Calculated properties

[r2SCAN] Zn substituting for Ru at the Σ3 (111)[11̄0] symmetric tilt grain boundary in RuAl with the CsCl structure, solute on the Ru site 1.2 Å away from the interface plane, boundary area of 0.62 nm² per solute atom (remark: not checked against measurements): energy change on moving the solute from a substitutional site in bulk RuAl to the segregation site = -0.08 eV